First-principles data

Task: estimate the HSE06 without dispersion (on r2SCAN+D4's structures) result for trigonal Sb₄As₂Te₃ (P-3m1) (scheme: MBD-FI, parts: layers).
Answer: exfoliation energy in HSE06 without a dispersion term 1.2 meV/Å²